{"formula": "La6Ge3TeS2", "sg": "C2/m", "xc": "DFT-HSE06", "theoretical energy gap [eV]": 0.00}
{"formula": "CmOCl", "sg": "P4/nmm", "xc": "DFT-r2SCAN", "heat of formation [eV per atom]": -3.27}